Calculated properties

Task: estimate the transition-state theory on r2SCAN+rVV10 result for the reaction NH3(g) → NH2* + H* (dissociative adsorption; NH2 goes to the Ga atom and H to the P atom) at two bonded surface atoms (bare Ga and bare P) on clean GaP(110) (1.25 nm² cell) (remark: this method missed its lab check on barriers).
Answer: log10 of the rate of crossing the barrier in s⁻¹ (from the gas at 1 Torr, per free site, 400 °C) -1.0, log10 of the rate of crossing the barrier in s⁻¹ (from the gas at 1 Torr, per free site, 550 °C) -0.4, log10 of the rate of crossing the barrier in s⁻¹ (from the gas at 1 Torr, per free site, 700 °C) 0.1, log10 of the rate constant of crossing the barrier in s⁻¹ (from the adsorbed state, 400 °C) -0.7, log10 of the rate constant of crossing the barrier in s⁻¹ (from the adsorbed state, 550 °C) 1.8 and log10 of the rate constant of crossing the barrier in s⁻¹ (from the adsorbed state, 700 °C) 3.6

Q: What does r2SCAN+rVV10 give for an O dangling bond (backed by one Si) with added H near the interface of amorphous SiO2 on monolayer MoS2 (1.5 Å into the a-SiO$_{2}$ from interface 1) (remark: one site in one model; a lower structure may be missing; the same calculation in HSE06 missed its lab check)?
A: The binding energy (positive if bound) relative to interstitial H 5.1 Å into the amorphous SiO2 (Fermi level at the VBM of monolayer MoS2) is 2.89 eV, the binding energy (positive if bound) relative to interstitial H 5.1 Å into the amorphous SiO2 (Fermi level at mid-gap of monolayer MoS2) is 2.89 eV and the binding energy (positive if bound) relative to interstitial H 5.1 Å into the amorphous SiO2 (Fermi level at the CBM of monolayer MoS2) is 2.61 eV.

Task: estimate the r2SCAN+rVV10 result for Hf$_{\mathrm{Cd}}$ in cubic CdMg$_{3}$Te$_{4}$ [P$\bar{4}$3m, No. 215] (chemically ordered alloy).
Answer: distance from the Hf atom to its nearest neighbour, Te (charge 0) 2.85 Å and displacement of the Hf atom from the lattice site (charge 0) 0.00 Å

Q: What does HSE06 give for I on Se's site in orthorhombic Sb2Se3 [Pnma] (on the 4c site with 3 Sb neighbours at a mean 2.76 Å, with the pure elements as reservoirs) (remark: a lower state may be missing; not checked against measurements)?
A: The formation energy with Fermi level in mid gap is 0.16 eV, the most stable charge with Fermi level in mid gap is 1 e, the formation energy with Fermi level at valence band top (charge +1) is -0.56 eV and the formation energy with Fermi level at valence band top (charge -1) is 1.91 eV.

Q: What does r2SCAN give for the (Al$_{\mathrm{La}}$ + Y$_{\mathrm{La}}$) complex in A-type La$_{2}$O$_{3}$ (charge 0, C1 but nearly Cs symmetry, local vibrational mode: the highest of 4, mainly a stretch of O-Al) (remark: its lab check passed, but had no case like this)?
A: The harmonic wavenumber is 692 cm-1 and the harmonic wavenumber (¹⁸O in place of ¹⁶O at an O 1.78 Å from the defect's Al) is 686 cm-1.

Q: What does vdW-DF2 give for ClF$_{3}$ on an otherwise clean Al(111) surface (coverage 0.91 per nm², reacted: split into Cl (on Al) and 3 × F (on Al), 3 Cl-F bonds opened) (remark: the same calculation in r2SCAN+rVV10 missed its lab check; the slab relaxes otherwise than in r2SCAN+rVV10)?
A: The reactive adsorption energy from the gas (negative if exothermic) is -14.27 eV.

Task: estimate the DD-r2SCAN result for the (Be$_{\mathrm{Ga}}$ + V$_{\mathrm{Ga}}$) complex in α-GaN (total spin moment of 2 μB in the +2 charge state and 1 μB in the +1 charge state) (remark: the same atoms are lower as another defect; such barriers missed their lab check, and real ones can be far lower).
Answer: Marcus capture barrier (electron capture at charge +2) 1.54 eV and Marcus capture barrier (hole capture at charge +1) 0.01 eV

Task: estimate the HSE06 on r2SCAN geometries result for an O atom (bonded to 1 Ga and 3 Zn; 3.09 Å from the defect) (the lower in coupling of 2 such) at an O vacancy (charge 0; the missing O was bonded to 1 Ga and 3 Zn; nearest metals Zn at 1.4 Å, Ga at 1.6 Å, Zn at 2.4 Å, Zn at 2.6 Å and Zn at 3.3 Å) in non-crystalline In–Ga–Zn oxide with [In]:[Ga]:[Zn] = 1:3:6 (remark: such values missed their lab check; a learned potential made the glass; includes a lasting rearrangement of the glass).
Answer: quadrupole coupling C_Q of ¹⁷O -2.00 MHz

Task: estimate the r2SCAN result for an O atom (bonded to 2 In and 3 Zn; to 2 In and 1 Zn without the defect; 3.03 Å from the defect) at an O vacancy holding one H (charge +1; as H on metal; the missing O was bonded to 1 In and 3 Zn; nearest metals Zn at 2.1 Å, Zn at 2.2 Å, Zn at 2.4 Å, In at 2.4 Å and Zn at 3.1 Å) in amorphous In-Zn-O with In:Zn = 1:5 (remark: not checked against measurements; a learned potential made the glass; without the cell's charged background, about 0.2 eV higher per unit of positive charge; with the core hole its sign may differ).
Answer: initial-state O 1s binding-energy shift (relative to its element's mean in the defect-free film) -0.06 eV and initial-state O 1s binding-energy shift (relative to the same atom without the defect) 0.22 eV

Task: estimate the r2SCAN+rVV10 result for the band of the N-C stretch of CH2 bonded to C and N (mixed with the C-C stretch of CH3 bonded to C; wag of NH2 bonded to Hf and Si; the lower in wavenumber of 2 such; one mode per cell) at the reacting site after the step N-H* + Hf(NEtMe)4 → N-Hf(NEtMe)3* + HNEtMe on Si(100)-(2×1), with one NH2 and one H on each dimer, and every NH2 on the same side of the row (1.2 nm² cell) (remark: not checked against measurements; the product may have lower forms).
Answer: infrared intensity (per cell, field normal to the surface) 6.5 km/mol

Task: estimate the HSE06 on r2SCAN geometries result for an O atom (bonded to 2 Ga and 2 Zn; 2.71 Å from the defect) at interstitial H (charge -1; as H on metal; nearest metals Ga at 1.6 Å, Zn at 2.5 Å, Zn at 3.0 Å, Zn at 3.1 Å and Zn at 3.2 Å) in amorphous Ga-Zn-O with Ga:Zn = 2:1 (remark: such values missed their lab check; a learned potential made the glass; usually not the lowest form at this charge).
Answer: quadrupole coupling C_Q of ¹⁷O 2.78 MHz

Q: What does RPBE//r2SCAN+rVV10 give for the reaction O(surface) + 1/2 S2(g) → S(surface) + 1/2 O2(g) on initially bare tetragonal SrTiO3(001), TiO2-ended, after replacing 2.5 O per nm² by S (surface area of 1.21 nm² per cell) (remark: not checked against measurements; a rebuilt layer, which a real surface needn't reach)?
A: The mean reaction energy (from zero up to this coverage) is 0.74 eV.

Q: What does rev-vdW-DF2//r2SCAN+rVV10 give for the reaction H(surface) + HBr(g) → Br(surface) + H2(g) on Ge(111), H-capped at every top Ge atom, with Br in place of 4.8 H per nm² (surface area of 1.25 nm² per cell) (remark: r2SCAN+rVV10 missed its lab check on metals)?
A: The mean reaction energy (from zero up to this coverage) is -0.88 eV and the mean reaction energy (from 2.4 per nm² up to this coverage) is -0.80 eV.

Task: estimate the r2SCAN+rVV10 result for the etch step (*O)SiF3 + HF(g) + NH3(g) → *OH + NH3(g) + SiF4(g) (HF breaking the last Si-O back bond, with NH3 as the proton's relay; once the site has reacted with 2 HF) on amorphous SiO2 with 4.1 F per nm² (at the Si that starts bonded to F at 1.56, F at 1.57, F at 1.57 and O at 1.60 Å, whose 1.60 Å bond breaks, 1.45 nm² cell) (remark: this method missed its lab check on barriers; a barrierless path may exist; a higher saddle may lie on the way; one patch of a glass that a learned potential made; one site of one small amorphous model; the saddle covers only a later part of the step; the saddle covers only part of the step; the surface is metastable, as it has a lower form).
Answer: reverse barrier (from the adsorbed products) 0.05 eV

Q: What does RPBE ΔSCF on r2SCAN+rVV10 geometries give for an O atom (bonded to W, and to Ru of the surface) of intact adsorbed WOCl4 on Ru(0001), with a quarter layer of O in hcp hollows (2×2) (coverage 0.99 per nm²) (remark: not checked against measurements; at best metastable, as a reacted form is lower)?
A: The core-level O 1s binding-energy shift (relative to O bonded to W in gaseous WOCl4, after adding the adsorbate-free surface's work function) is -3.17 eV.

Q: What does HSE06 give for B on Si's site next to interstitial H in HfSiO4 [I41/amd] (charge +1, spin 1/2, about C1 symmetry, nucleus: O with 1 Si at 1.63 Å and 2 Hf at 2.09 to 2.33 Å, 2.87 Å from the atom with the most spin) (remark: the sign means little, as η is near 1)?
A: The quadrupole coupling eQVzz/h of ¹⁷O is -2.76 MHz and the field-gradient asymmetry η is 0.98.